First-principles data

Compound  Symmetry  System  Functional  Remark  Result
post-reaction complex for the gas-phase ligand metathesis SiHCl3 + Al(C2H5)3 → SiCl3CH2CH3 + AlH(C2H5)2  -  singlet  ωB97X-D3(BJ)  -  entropy at 298 K and 1 bar relative to the separated reactants -175.2 J/(mol K); Cl-Al distance (additional bond between the two reactants) 2.65 Å; Cl-Al Mayer bond order (additional bond between the two reactants) 0.25; total Hirshfeld charge on the first reactant's atoms 0.05 e
W(N(CH3)2) adsorbed on Si-terminated tetragonal WSi2(112)  -  -  rev-vdW-DF2  this method missed its lab check  formation energy (against W(s), CH4(g), NH3(g) and H2(g)) 1.39 eV
single gas-phase pair of neutral N and K atoms  -  lowest electronic state found, relative to the separate atoms  scalar-relativistic LDA  not checked against measurements  interaction energy (0.35 Å apart) 887.4 eV; interaction energy (0.4 Å apart) 640.7 eV; interaction energy (0.45 Å apart) 479.4 eV; interaction energy (0.5 Å apart) 367.5 eV; interaction energy (0.6 Å apart) 216.8 eV; interaction energy (0.7 Å apart) 123.3 eV
aqueous half-reaction [Sn(H2PO4)(OH)3(H2O)2] + 2 e⁻ ⇌ [Sn(HPO4)(OH)2]²⁻ + 3 H2O  -  ligand, in any protonation state: phosphate  DLPNO-CCSD(T)/CBS//B3LYP-D4 plus ωB97M-V/SMD solvation with no outer waters and a literature proton hydration energy  the same calculation in ωB97M-V/SMD missed its lab check; the method's mean absolute error on like measurements is 0.29 V  standard reduction potential vs SHE -0.10 V
the reaction HCO* → CO* + H* on Si/Ti-terminated C54-TiSi2(131) (axes a < b < c)  -  -  rev-vdW-DF2  -  C-H distance in the transition state (breaking bond) 1.65 Å; magnitude of the transition state's imaginary frequency (rigid slab) 940 cm-1; net Bader charge on the adsorbate in the transition state -1.43 e; zero-point correction to the forward barrier -0.13 eV
α-quartz silicon(IV) oxide  -  P on the O site, net spin 1 μB at charge +4 and 0 μB at charge +3, in a metastable form at charge +3  DD-r²SCAN  it has rearranged away from the named sites; one charge is never the lowest (negative U); a lower electronic state was found; an unsure charge correction; such values missed their lab check  emission width at 0 K (electron capture at charge +4) 0.61 eV; emission width at 0 K (hole capture at charge +3) 0.61 eV
a shorted capacitor of wurtzite Al0.67Sc0.33N (0001) between B-ended TiB2(0001) electrodes  -  8 cation planes thick, ordered alloy with zigzag chains of the rarer cation, AlB2-type TiB2 strained to fit the film, abrupt single-domain model  TASK on r²SCAN+rVV10 geometries  the same calculation in HSE06 missed its lab check; the electrode is strained by up to 6.8%; an electrode reconstructed  electron barrier (interface that the polarization points away from) 1.61 eV; electron barrier (interface that the polarization points toward) 3.24 eV; hole barrier (interface that the polarization points away from) 2.54 eV; hole barrier (interface that the polarization points toward) 0.91 eV
anatase titanium(IV) oxide  I41/amd  H interstitial paired with F on the O site, charge +2  r2SCAN meta-GGA  -  Bader charge of O (one atom 3.0 Å from the defect's centre) -1.16 e; Bader charge of O (mean over 2 atoms 3.6 Å from the defect's centre) -1.17 e; Bader charge of Ti (one atom 3.7 Å from the defect's centre) 2.33 e; Bader charge of Ti (one atom 4.0 Å from the defect's centre) 2.33 e; Bader charge of O (mean over 3 atoms 4.1 Å from the defect's centre) -1.15 e; Bader charge of O (mean over 2 atoms 4.4 Å from the defect's centre) -1.15 e
a free-standing (011) film of 8 cation layers cut from polar orthorhombic (Pca21) Hf0.5Zr0.5O2  -  polar axis c, Hf and Zr in alternate planes, with 4 H2O taken up on each face per 37 Å² cell  r²SCAN+rVV10  not checked against measurements  mean bond length of O bound to 3 cations (at the polarization's positive face) 2.08 Å; mean Bader charge of O bound to 3 cations (at the polarization's positive face) -1.31 e; mean bond length of OH bound to 1 cation (at the polarization's positive face) 2.11 Å; mean Bader charge of OH bound to 1 cation (at the polarization's positive face) -0.69 e; mean bond length of OH bound to 2 cations (at the polarization's positive face) 2.17 Å; mean Bader charge of OH bound to 2 cations (at the polarization's positive face) -0.71 e
Ga2O3 (amorphous)  -  O atom (neighbours Ga at 1.83 Å (which has 4 O), Ga at 1.93 Å (4 O), Ga at 2.02 Å (5 O); 2.38 Å from the defect) at an O vacancy (charge 0; the missing O was bonded to 4 Ga; nearest metals Ga at 1.4 Å, Ga at 2.0 Å, Ga at 2.1 Å, Ga at 2.2 Å and Ga at 3.4 Å)  LAK on r²SCAN geometries  such values missed their lab check; a learned potential made the glass  quadrupole coupling C_Q of ¹⁷O 6.06 MHz; field-gradient asymmetry η 0.30
CH3CH2C(O)CHCCHCH* dissociation to CH3CH2C(O)CHCCHC* + H* at the (211) surface of iridium  -  -  harmonic transition-state theory on r²SCAN+rVV10//rev-vdW-DF2  the same calculation in rev-vdW-DF2 missed its lab check on barriers  log10 of the forward rate constant in s⁻¹ (200 °C) 6.3; log10 of the forward rate constant in s⁻¹ (300 °C) 7.5; log10 of the forward rate constant in s⁻¹ (400 °C) 8.4; log10 of the backward rate constant in s⁻¹ (300 °C, per site at unit coverages) 3.1
gas-phase reaction Fe(acac)3 + NH3 → Fe(NH2)(acac)2 + Hacac  -  acac: acetylacetonato  transition-state theory on ωB97M(2)//PBE0-D3(BJ)  not checked against measurements; the saddle lies below the separated products; a ground state's spin is unsure; a lower saddle may have been missed; the barrier from the reactants' complex may be much higher  log10 of the rate per molecule in s⁻¹ under 100 Pa of the co-reactant (200 °C) -7.2; log10 of the rate per molecule in s⁻¹ under 100 Pa of the co-reactant (300 °C) -5.6; log10 of the rate per molecule in s⁻¹ under 100 Pa of the co-reactant (400 °C) -4.4
gaseous CdCl  -  name: cadmium monochloride  binary-encounter-Bethe (BEB) theory on Hartree-Fock orbitals with an ωB97M-V threshold  not checked against measurements  total electron-impact ionization cross section at 10 eV 0.201 Å²; total electron-impact ionization cross section at 12 eV 0.630 Å²; total electron-impact ionization cross section at 15 eV 1.90 Å²; total electron-impact ionization cross section at 20 eV 3.56 Å²; total electron-impact ionization cross section at 30 eV 5.74 Å²; total electron-impact ionization cross section at 50 eV 7.46 Å²
In-doped Si3Ge (P-4m2, 1.5×10²¹ cm⁻³, 4.17% of Si sites substituted)  -  ordered alloy, periodic array of neutral dopants, site beside 2 Si and 2 Ge, at the undoped r2SCAN lattice, site symmetry mm2, no spin-orbit coupling  HSE06 on r²SCAN geometries  not checked against measurements; another form is close in energy, and other methods may prefer it  Fermi level below the valence band edge (undoped host with as many holes in jellium) 0.434 eV
zinc blende gallium monoarsenide  F-43m  C interstitial, charge +1, spin 1/2, about C2v symmetry, nucleus: Ga with 4 As at 2.44 to 2.45 Å, 6.21 Å from the atom with the most spin, mean of 2 alike  HSE06 hybrid DFT  -  net spin on the atom (in its Voronoi cell) 0.001 electrons; net s spin on the atom (in its PAW sphere) 0.001 electrons; net p spin on the atom (in its PAW sphere) 0.001 electrons
reaction TaBr5(g) + Si2H6(g) → Ta(SiH3)Br4(g) + SiH3Br(g)  -  -  PW6B95-D3(BJ) on a saddle from the learned potential OrbMol-v2  not checked against measurements; DFT didn't confirm this saddle  transition-state electronic energy relative to the separated reactants (singlet path) 102.3 kJ/mol
MgCl2 (10-14) surface  -  1.56 nm² cell  HSE06-D3(BJ)//r²SCAN+rVV10  -  highest occupied level of the slab (relative to vacuum) -8.43 eV; lowest unoccupied level of the slab (relative to vacuum) -1.74 eV
gaseous GaFI⁺  -  singlet, cation of: fluoroiodogallium  ωB97X-D3(BJ)  -  harmonic wavenumber (mode 1 of 4 in ascending order) 124 cm-1; harmonic wavenumber (mode 2 of 4 in ascending order) 125 cm-1; harmonic wavenumber (mode 3 of 4 in ascending order) 296 cm-1; harmonic wavenumber (mode 4 of 4 in ascending order) 822 cm-1
2-atom Cu cluster on single-layer hexagonal BN  -  lowest form found, unreacted with the surface  rev-vdW-DF2  the same calculation in r2SCAN+rVV10 missed its lab check  binding energy per atom against isolated adatoms (positive if bound) 1.15 eV; energy to detach one atom as an isolated adatom 2.31 eV; energy per atom relative to the bulk metal 2.09 eV; binding energy per atom against free atoms (positive if bound) 1.51 eV
clean NiAl(110) surface after uptake of 13.0 F atoms/nm²  -  0.92 nm² cell  r²SCAN+rVV10  a rebuilt layer, which a real surface needn't reach; from a provisional projection  mean F-Al ICOHP (added F bonded to 2 Al) -4.58 eV; mean F-Al bond order ICOBI (added F bonded to 2 Al) 0.35
surface reaction CHCC_ads → CH_ads + C2_ads over Cu(111)  -  -  r²SCAN+rVV10//rev-vdW-DF2  not checked against measurements  reaction energy (each species adsorbed separately) 0.94 eV
amorphous In-Zn oxide (In:Zn = 1:2)  -  O atom (bonded to 2 In and 1 Zn; 3.51 Å from the defect) at an O vacancy (charge +2; the missing O was bonded to 4 In; nearest metals In at 2.4 Å, In at 2.4 Å, In at 2.5 Å, In at 2.7 Å and Zn at 3.0 Å)  r2SCAN meta-GGA  such values missed their lab check; a learned potential made the glass; the structure isn't a minimum in HSE06  quadrupole coupling C_Q of ¹⁷O 3.35 MHz; field-gradient asymmetry η 0.20
adsorbate-free W (110) facet  -  surface W atom (bonded to H and 10 W, and to 2 C of the adsorbate; 0.1 Å above the adsorbate-free surface's top heavy atom) beside reacted EtI (split into C2H5 (on W) and I (on W)), coverage 0.88 per nm²  r²SCAN on r²SCAN+rVV10 geometries  other products may be lower  Bader charge of W (ground state) 0.19 e; Bader charge of W (with the core hole, counting its charge) -0.37 e
the reaction Ru(C6H6)(tmm)(g) + 11 O3(g) → Ru(s) + C6H6(g) + 4 CO2(g) + 11 O2(g) + 3 H2O(g)  -  tmm: trimethylenemethane  RPBE//rev-vdW-DF2  this method missed its lab check, putting depositions too far uphill  electronic reaction energy -40.57 eV; reaction free energy with each gas at 1 bar (200 °C) -45.20 eV; reaction free energy with each gas at 1 bar (300 °C) -46.21 eV; reaction free energy with each gas at 1 bar (400 °C) -47.20 eV
aqueous conversion of [TiO(C2H3O2)2(H2O)2] (distorted pentagonal bipyramidal, singlet, ligand bound by 4 carboxyl O) to [Ti(C2H3O2)2(OH)2] (octahedral, singlet, ligand bound by 4 carboxyl O)  -  balanced by liquid water; ligand, in any protonation state: acetate  PBE0-D3(BJ)/SMD//B3LYP-D4 with no outer waters  not checked against measurements  standard Gibbs energy change at 25 °C -2.9 kJ/mol
the reaction CH2CH* → CH2C* + H* on Co/Si-terminated CoSi2(110)  -  -  harmonic transition-state theory on rev-vdW-DF2  this method missed its lab check on barriers  log10 of the forward rate constant in s⁻¹ (200 °C) 1.6; log10 of the forward rate constant in s⁻¹ (300 °C) 3.8; log10 of the forward rate constant in s⁻¹ (400 °C) 5.4; log10 of the backward rate constant in s⁻¹ (300 °C, per site at unit coverages) 9.2
the aqueous conversion of [Ga(HO2)3(H2O)2] (trigonal bipyramidal, singlet, ligand bound by 3 O, protonated at O ×3) to [Ga(HO2)2(H2O2)(OH)(H2O)] (trigonal bipyramidal, singlet, ligand bound by 2 O and 1 OH, protonated at O ×3 and coordinated O)  -  balanced by liquid water; ligand, in any protonation state: peroxide  ωB97M-V/SMD//B3LYP-D4 with 12 explicit outer waters and a learned potential's vibrations  not checked against measurements; unsure by about 10 kJ/mol  standard Gibbs energy change at 25 °C 21.0 kJ/mol
reaction Si3H8* + I* → SiH3SiH2SiH2* + HI* on Si-terminated Mo3Si(110)  -  -  rev-vdW-DF2  -  Si-H distance in the transition state (breaking bond) 2.61 Å; H-I distance in the transition state (forming bond) 1.68 Å; magnitude of the transition state's imaginary frequency (rigid slab) 52 cm-1; net Bader charge on the adsorbate in the transition state -0.50 e; zero-point correction to the forward barrier -0.08 eV
(111) titanium monosilicide surface  Pnma  outer planes as cut: Si/Ti/Si/Si at depths of 0.0/0.1/0.8/1.1 Å, axes: 6.5 × 3.6 × 5.0 Å  RPBE//rev-vdW-DF2  not checked against measurements  surface energy (at mid-range chemical potentials) 2.01 J/m2
the gas-phase dissociative electron attachment e⁻ + AlH(SH) → AlH⁻ + SH  -  -  B2GP-PLYP-D3(BJ)//ωB97X-D3(BJ)  not checked against measurements  thermochemical threshold energy at 0 K 2.53 eV
a-HfO2 (6.7 OH/nm²)  -  F atom (in C5HF6O2; bonded to C; one of 6 alike) of reacted hexafluoroacetylacetone (enol) (split into C5HF6O2 (on Hf) and H (on O)), coverage 0.84 per nm²  HSE06 ΔSCF on r²SCAN+rVV10 geometries  not checked against measurements; one small patch, and a learned potential made the glass; other products may be lower  core-level F 1s binding-energy shift (relative to F bonded to C in gaseous Hhfac, 1.34 Å from its heavy neighbour) -1.85 eV
Al(iPr-amd)(C2H5)2/CoAl(110) (Al/Co termination)  -  iPr-amd: N,N'-diisopropylacetamidinate  rev-vdW-DF2  some starts fell apart, so it may be short-lived  zero-point energy change on adsorption -0.04 eV; net Bader charge on the adsorbate -0.24 e; work function change on adsorption (one adsorbate per 1.6 nm²) -0.93 eV; highest harmonic wavenumber of the adsorbate 3105 cm-1